Simulation summary

r²SCAN run on Ta2Mo3VC3 (space group P3m1) finished: computed band gap Eg = 0.0 eV
MACE-MPA-0 (machine-learned potential) run on PbHg5S2Te4 (space group P3m1), lattice fixed to that of CdHg5S2Te4 (remark: without LO-TO splitting) finished: highest optical phonon frequency at Γ = 241 cm-1
r²SCAN run on Ti5VC3 (space group P31m) finished: lowest optical phonon frequency at Γ (imaginary shown as negative) = 191.4 cm-1
r²SCAN run on ordered Mg0.4Cd0.2Zn0.4Te (space group R3m) finished: cell volume per atom = 32 Å^3/atom
HSE run on ordered TaSi0.5Ge1.5 (space group P3m1) finished: electronic density of states near the Fermi level (within about 0.2 eV) = 0.548 states/eV per atom
GGA-PBEsol run on AgCuSn (space group Imm2) (remark: without LO-TO splitting) finished: highest optical phonon frequency at Γ = 173 cm-1
r²SCAN run on TiInSb (space group P4/nmm) finished: cell volume per atom = 22 Å^3/atom
HSE run on Sc2BN3 (space group C2/m) finished: electronic density of states near the Fermi level (within about 0.4 eV) = 0.092 states/eV per atom
HSE run on SrNi2Si2 (space group I4/mmm), (001) in-plane biaxial strain of -3.6%, no out-of-plane cell relaxation finished: lowest optical phonon frequency at Γ (imaginary shown as negative) = 141.3 cm-1
GGA-PBEsol run on Cu2SbTe (space group Amm2) finished: computed band gap Eg = 0.0 eV
r²SCAN run on BaTeI (space group Immm) finished: cell volume per atom = 45 Å^3/atom
GGA-PBEsol run on RhAsTe (space group Pca21) finished: lowest optical phonon frequency at Γ (imaginary shown as negative) = 102.4 cm-1